First-principles data

[transition-state theory on r²SCAN+rVV10] (0001) surface of β-Si3N4 terminated by NH2 (6.0 nm⁻²) and NH (6.0 nm⁻²), etch step (*N)2(*NH)SiH + HF(g) + H2O(g) → (*N)2(*NH)SiF + H2(g) + H2O(g) (HF replacing H, with H2O as the proton's relay), 1.50 nm² supercell (remark: this method missed its lab check on barriers; a higher saddle may lie on the way): log base 10 of the per-second reaction rate constant of the adsorbed species at 25 °C = -20.5, log base 10 of the per-second reaction rate constant of the adsorbed species at 250 °C = -6.2, log base 10 of the per-second reaction rate constant of the adsorbed species at 600 °C = 1.4
[optB88-vdW//rev-vdW-DF2] the reaction Rh(hfac)* + H* → Rh* + Hhfac* on Rh(100), Hhfac: hexafluoroacetylacetone (enol), hfac: hexafluoroacetylacetonate (remark: the same calculation in rev-vdW-DF2 missed its lab check; a bond is so stretched that an adsorbate may be little more than its pieces): activation barrier with respect to the separately adsorbed reactants = 1.18 eV
[r²SCAN] Sb-doped ZnTe (F-43m, 6.25% of Te sites substituted, 1.1×10²¹ cm⁻³), periodically repeated neutral impurity, at the pure host's r2SCAN+rVV10 lattice constants, SOC not included (remark: the same calculation in HSE06 missed its lab check): energy upshift ΔE of the fundamental absorption edge = 0.293 eV
[HSE06 on r²SCAN geometries] Al-site-doped AlSb (F-43m) with 5.4×10²⁰ Sn atoms per cm³ (3.12% of that sublattice), periodically repeated neutral impurity, at the pure host's r2SCAN+rVV10 lattice constants, SOC not included (remark: not checked against measurements): energy separation of the L valley from the lowest conduction band minimum in the undoped crystal = 0.191 eV, energy separation of the Γ valley from the lowest conduction band minimum in the undoped crystal = 0.527 eV